First-principles data

crystal & space group & system & functional & formation energy E_f [eV] \\
\hline
HfTa₂MoC₄ & I4̄m2 & neutral V(Hf) center, 32-atom simulation cell, with respect to the elemental phases & PET-OMat-S (machine-learned potential) & 4.87 \\